DFT results

At the r²SCAN+rVV10 level, an m-HfO₂ (1̄11) slab in vacuum (P21/c, 6 cation layers) (clean surfaces, 2 Sc substituting for Hf and 1 O vacancy per 44 Å² cell, dopants in the surface cation layer) (remark: this method missed its lab check) shows a segregation energy from the film's middle (negative if favorable) of -0.808 eV per Sc.